tetragonal BaSr2AlO4F (No. 140) by PBEsol+D3(BJ) → hole eff. mass (directional harmonic avg.) 1.858 m₀
orthorhombic YSc3BN5 (No. 44) by DFT (r2SCAN) (remark: doubtful) → hole eff. mass (directional harmonic avg.) 1.404 m₀
trigonal sodium aluminum selenide NaAlSe2 (No. 164) by DFT (r2SCAN) → hole eff. mass (directional harmonic avg.) 0.558 m₀, GH 32.65 GPa, VRH-averaged elastic modulus E 81.20 GPa, stiffness matrix element C11 118.1 GPa, stiffness matrix element C12 38.55 GPa
chalcopyrite CuBSe2, at 3 GPa by SCAN → hole eff. mass (directional harmonic avg.) 0.401 m₀
triclinic C28H24N2O4S4 (No. 2), at 2 GPa by rVV10 (remark: doubtful: the cell isn't fully relaxed) → hole eff. mass (directional harmonic avg.) 6.836 m₀
tetragonal SiGe7 (No. 115), at 6 GPa by DFT (r2SCAN) → hole eff. mass (directional harmonic avg.) 0.118 m₀
α-PbO2-type GeO2 by vdW-DF-cx (remark: doubtful) → hole eff. mass (directional harmonic avg.) 0.809 m₀
SnSi4O9 (C2), at 6 GPa by r2SCAN+rVV10 → hole eff. mass (directional harmonic avg.) 2.439 m₀
orthorhombic HfSi2O6 (No. 21), at 5 GPa by optB88-vdW (remark: doubtful) → hole eff. mass (directional harmonic avg.) 1.753 m₀
NaBiZr2O6 (C2/m) by DFT (PBEsol) (remark: doubtful) → hole eff. mass (directional harmonic avg.) 1.963 m₀
Zn2SSe (R3m) by DFT (r2SCAN) → hole eff. mass (directional harmonic avg.) 0.334 m₀
RbAgHgSe2 (I-4m2) by mBEEF (remark: doubtful) → hole eff. mass (directional harmonic avg.) 1.579 m₀
hexagonal tin carbide SnC (No. 186) by DFT (LDA) → hole eff. mass (directional harmonic avg.) 0.245 m₀
monoclinic C10H4Cl2N4Se4 (No. 14) by rVV10 → hole eff. mass (directional harmonic avg.) 1.643 m₀, GH 6.78 GPa, VRH-averaged elastic modulus E 17.81 GPa, νH 0.314
cubic SrCu3Si4O12 (No. 204) by DFT (r2SCAN) → hole eff. mass (directional harmonic avg.) 4.585 m₀, GH 179.7 GPa, VRH-averaged elastic modulus E 441.4 GPa, stiffness matrix element C11 483.6 GPa, stiffness matrix element C12 164.3 GPa, stiffness matrix element C44 194.4 GPa
orthorhombic CI3F (No. 62), at 4.5 GPa by HSE06+D3(BJ) (remark: doubtful) → hole eff. mass (directional harmonic avg.) 0.780 m₀